Calculated properties

| Formula | System | Method | Remark | Result |
|---|---|---|---|---|
| bare Cu(111) | reaction HfCp2Me2 → HfC11H13* + CH3* (HfCp2Me2 = bis(cyclopentadienyl)dimethylhafnium) at a full inhibitor layer of 3-hexyne (bound by hexyne → C6H9* + ½ H2; 2.7 per nm²), 1.48 nm² cell | r2SCAN+rVV10 | not checked against measurements; a surface atom is drawn up, over an unknown barrier | E(adsorbed products) − E(separated reactants) 2.74 eV |
| TiN(111), with a full layer of O in the places of the next N, and H on one O in three, carrying the product of O-H* + Mo(MeCp)(CO)2(NO) → O-Mo(CO)2(NO)* + MeCpH | H2 adsorbed, lateral cell area: 0.93 nm² | RPBE//r2SCAN+rVV10 | not checked against measurements | molecular ΔE_ads (negative for binding) 0.02 eV |
| amorphous HfO2 with 6.7×10¹⁴ OH/cm² | ZrCl4 adsorbed on a full inhibitor layer of (dimethylamino)trimethylsilane (bound by SiMe3(NMe2) + H* → SiC3H9* + C2H7N; 2.5 per nm²), lateral cell area: 1.19 nm² | transition-state theory on ωB97M-V//r2SCAN+rVV10 | not checked against measurements; one patch of a glass that a learned potential made; with estimated vibrations | Arrhenius activation energy of molecular desorption at 250 °C 1.54 eV; common logarithm of k_des in s⁻¹ for the molecularly adsorbed species leaving intact at 150 °C 0.7; common logarithm of k_des in s⁻¹ for the molecularly adsorbed species leaving intact at 250 °C 4.2; common logarithm of k_des in s⁻¹ for the molecularly adsorbed species leaving intact at 350 °C 6.6 |
| bare (110) face of tungsten | reaction Mo(cht)(CO)3 → Mo(cht)(CO)2* + CO* (Mo(cht)(CO)3 = tricarbonyl(cycloheptatriene)molybdenum) at a full inhibitor layer of 3-hexyne (bound by hexyne → C6H9* + ½ H2; 3.4 per nm²), less one molecule per cell,, surface cell area 1.48 nm², p = 10 Pa | transition-state theory on optB88-vdW//r2SCAN+rVV10 | not checked against measurements; from a constrained structure, not a true saddle; the rate leaves out the wait in a deeper state, so may be far too fast; the top may be a constrained point on the way into the layer; with estimated vibrations | log10 γ (γ = reaction probability per collision) at 250 °C -4.3 |
| Ru(0001) at full monolayer H* coverage on fcc sites | reaction RuCp2 → C10H9Ru* + H* (by C-H scission; RuCp2 = bis(cyclopentadienyl)ruthenium), surface cell area 1.01 nm², p = 10 Pa | transition-state theory on optB88-vdW//r2SCAN+rVV10 | r2SCAN+rVV10 missed its lab check on sticking probabilities; another reaction may be faster | Arrhenius activation energy for reaction from the adsorbed state (250 °C) 1.44 eV; log10 of the forward rate constant from the adsorbed state (s⁻¹) at 250 °C -1.4; log10 of the rate constant of the reverse reaction in s⁻¹ at 250 °C 11.2; log10 γ (γ = reaction probability per collision) at 250 °C -12.0 |
| bare (110) face of molybdenum | reaction HfCp2Me2 → C12H15Hf* + H* (by C-H scission; HfCp2Me2 = bis(cyclopentadienyl)dimethylhafnium), surface cell area 1.12 nm², p = 10 Pa | transition-state theory on rev-vdW-DF2//r2SCAN+rVV10 | this method missed its lab check on sticking probabilities; a lower path may exist; other bonds change too; the adsorbed molecule has a nearly broken bond; the saddle may be that of another motion; with estimated vibrations | log10 of the forward rate constant from the adsorbed state (s⁻¹) at 250 °C 2.7 |
| dried a-SiO2 with strained, exposed Si sites and 1.4 free OH/nm² | reaction Hf(MeCp)2Me(OMe) → Hf(MeCp)2(OMe)* + Me* (opening one of the surface's Si-O bonds; Hf(MeCp)2Me(OMe) = methoxo(methyl)bis(methylcyclopentadienyl)hafnium), lateral cell area: 1.45 nm² | HSE06-D3(BJ)//r2SCAN+rVV10 | r2SCAN+rVV10 missed its lab check on barriers; a higher saddle may lie on the way; one patch of a glass that a learned potential made; the slab has a lower form | reaction barrier from the adsorbed state 0.86 eV; ETS − E(separated reactants) -1.37 eV |
| bare Cu(100) vs. methylated a-SiO2 as a SiOCH model (2.8 nm⁻² Si-CH3, 1.4 nm⁻² OH) | initial uptake of bis(ethylcyclopentadienyl)ruthenium with no inhibitor, p_precursor = 10 Pa | transition-state theory on optB88-vdW//r2SCAN+rVV10 (no better than guessing on published processes) | r2SCAN+rVV10 missed its lab check on sticking probabilities; first steps on ideal surfaces, not a film's selectivity; one patch of a glass that a learned potential made; the slab may have a lower form; this approach missed its lab check on selectivity; uptake on Cu(100) may be too high; uptake on SiOCH may be too high | orders of magnitude by which uptake on Cu(100) is faster than on SiOCH at 250 °C 9.9; orders of magnitude by which uptake on Cu(100) is faster than on SiOCH at 350 °C 7.6 |
| native cobalt oxide, modelled as wurtzite CoO(0001) with 5.7 bridging OH/nm² | reaction MoO2Cl2 → MoO2Cl* + Cl* at a full inhibitor layer of 3-hexyne (bound by hexyne + H* → C6H11*; 2.8 per nm²), less one molecule per cell,, surface cell area 1.40 nm², p = 10 Pa | transition-state theory on rev-vdW-DF2//r2SCAN+rVV10 | not checked against measurements; a lower path may exist; a surface atom is drawn up, over an unknown barrier; from a constrained structure, not a true saddle; the rate leaves out the wait in a deeper state, so may be far too fast; the reference layer relaxed to a lower form; the top may be a constrained point on the way into the layer; this method nearly closes the oxide's gap; with estimated vibrations | log10 of the forward rate constant from the adsorbed state (s⁻¹) at 400 °C -0.6 |
| hydroxylated (0001) surface of wurtzite ZnO with 5.6 bridging OH groups per nm² | HfCl4 adsorbed on a full inhibitor layer of butanethiol (bound by BuSH + OH* → C4H9S* + H2O; 5.5 per nm²), less one molecule per cell,, surface cell area 1.44 nm², p = 10 Pa | transition-state theory on r2SCAN+rVV10 | not checked against measurements; the polar slab has an unscreened field; with estimated vibrations | log10 of the equilibrium fractional coverage by the intact molecule at 250 °C, ignoring reactions -5.9 |
| amorphous Si3N4 with 4.3 NH2 and 4.3 NH per nm², carrying the product of N-H* + Ru(cymene)(chd) → N-Ru(cymene)(chd·H)* | reaction Ru(cymene)(chd·H)* + H2 → RuH(cymene)(chd·H)* + H* (with that H on an atom that held the fragment), 1.16 nm² cell, gas at 10 Pa | transition-state theory on ωB97M-V//r2SCAN+rVV10 | not checked against measurements; a lower path may exist; its edge-sharing tetrahedra may be unusually reactive; one patch of a glass that a learned potential made; the reference surface relaxed to a lower form; the slab has a lower form; the surface rearranged as it relaxed; with estimated vibrations | log10 of the forward rate constant from the adsorbed state (s⁻¹) at 250 °C 2.8 |
| amorphous Ta2O5 with 4.7×10¹⁴ OH/cm² | reaction Mo(MeCp)(CO)2(NO) → Mo(MeCp)(CO)(NO)* + CO (Mo(MeCp)(CO)2(NO) = dicarbonyl(methylcyclopentadienyl)(nitrosyl)molybdenum), lateral cell area: 1.27 nm² | ωB97M-V//r2SCAN+rVV10 | not checked against measurements; one patch of a glass that a learned potential made; other bonds change too; the slab has a lower form | E(adsorbed products) − E(separated reactants) -0.69 eV; ΔE_rxn (separated reactants → separated products) -0.47 eV; by-product desorption energy 0.22 eV |